Calculated properties

orthorhombic BaNi2Zn3 (Cmcm, orthorhombic), [001]–[010] shear strain: +3.38% by WC → theoretical band gap 0.00 eV
monoclinic CdSn2O2Br2 (C2/m, monoclinic) by LDA → volume 20.7 Å³/atom
In3AuAl2Sb6 (Pmm2), on the lattice of In3GaAl2Sb6 by r2SCAN → density of states within about 0.4 eV of the Fermi level 0.354 states/eV per atom
tetragonal InCrFCl2 (P4/mmm, tetragonal), UUD spin structure by r2SCAN → largest spin moment on one atom 3.089 μB, energy relative to the parallel start 1.619 meV per Cr atom
monoclinic WAlO4 (C2/m, monoclinic), ε_biax = +3% in the (100) plane, all other strains zero by r2SCAN → energy relative to the unstrained cell 31.66 meV/atom, mean in-plane stress, positive in tension 16.46 GPa
tetragonal Ni9AuSn2 (P4/mmm, tetragonal) by PBEsol → elastic constant C13 161.7 GPa, elastic constant C33 261.4 GPa, elastic constant C44 99.43 GPa, largest spin moment on one atom 0.455 μB, Poisson's ratio (Hill average) 0.329, longitudinal speed of sound in a polycrystal 5.225 km/s
Fe2Pd9Bi (I4/mmm), I4/mmm order with 67% unlike pairs by r2SCAN (remark: not the ground state) → net moment 0.76 μB/atom
Ir2PtCu (P4/mmm) by SevenNet-l3i5 (machine-learned potential) → lowest optical phonon at the zone centre (negative if imaginary) 84.77 cm⁻¹
tetragonal TiCr2Ga5 (I4/mmm, tetragonal) by r2SCAN (remark: not the ground state) → energy of formation -0.20 eV/atom
orthorhombic TiTaCo5Pt (Pmm2, orthorhombic) by PET-OMat-S (machine-learned potential) → bulk modulus 198 GPa
rhombohedral CaGa2GeO6 (R-3, rhombohedral) by MACE-MPA-0 (machine-learned potential) → shear modulus (Hill average) 52.69 GPa, Young's modulus (Hill average) 135.6 GPa, elastic constant C11 269.4 GPa, elastic constant C12 107.2 GPa, elastic constant C13 34.86 GPa, elastic constant C33 139.8 GPa
monoclinic MgCd2Sc6In3 (C2/m, monoclinic) by mBEEF → density of states within about 0.4 eV of the Fermi level 0.729 states/eV per atom